triclinic ordered CaZr0.5Ti0.5GeO5 (P-1, No. 2) by r²SCAN => modulus of the zirconium nuclear quadrupole coupling e²Qq/h 34.3 MHz, highest ν_NQR(Zr) 9.63 MHz, V_zz(Ti) -10.8 ×10²¹ V/m², EFG asymmetry (Ti) 0.14, modulus of the titanium nuclear quadrupole coupling e²Qq/h 64.2 MHz, highest ν_NQR(Ti) 13.7 MHz
orthorhombic Pt2PdIrBa8 (Cmmm, No. 65) by r²SCAN => mean Bader atomic volume of barium 40.9 Å3, mean Bader atomic volume of iridium 47.6 Å3, mean Bader atomic volume of palladium 47.7 Å3, mean Bader atomic volume of platinum 47.6 Å3
Pt2ZrIn (P63/mmc) by r²SCAN => mean Bader charge on platinum atoms -1.27 e, mean Bader charge on zirconium atoms 1.87 e, mean Bader charge on indium atoms 0.67 e
hexagonal PaHCl2 (P6_3/mmc, No. 194) by r2SCAN+rVV10 => mean Bader charge on protactinium atoms 2.02 e, mean Bader charge on hydrogen atoms -0.60 e, mean Bader charge on chlorine atoms -0.71 e